Calculated properties

ZrGe (Fm-3m) by r2SCAN => density 6.647 g/cm³, mean distance to the nearest neighbour 2.735 Å, lattice constant a 5.471 Å, mean distance from the Ge site to its 6 nearest neighbours 2.735 Å
TaScN2O (Pmc2_1) by rSCAN => theoretical band gap 1.75 eV
Al3Pd2Y (P6/mmm), +1.5% biaxial strain parallel to (10-10) by PBEsol => lowest optical phonon at the zone centre (negative if imaginary) 111.1 cm⁻¹
RhFe2Mn (I4/mmm) by MACE-MPA-0 (machine-learned potential) (remark: without LO-TO splitting) => top optical phonon 206 cm-1
Zr2Ge (P4/nmm) by r2SCAN => density 7.002 g/cm³, mean distance to the nearest neighbour 2.805 Å, lattice constant a 3.955 Å, lattice constant c 7.737 Å, mean distance from the Zr site to its first shell of neighbours 2.855 Å
Ga2AuLa (R-3m) by PET-OMAD-S (machine-learned potential) => energy of formation -0.68 eV/atom
Rh6Sc2B (Fm-3m) by PET-MAD-S 1.6 (machine-learned potential) => bulk modulus 203 GPa
ZrLu2N3 (P-3m1) by r2SCAN => density of states within about 0.4 eV of the Fermi level 0.171 states/eV per atom, highest zone-centre vibration of the computed cell 580.8 cm⁻¹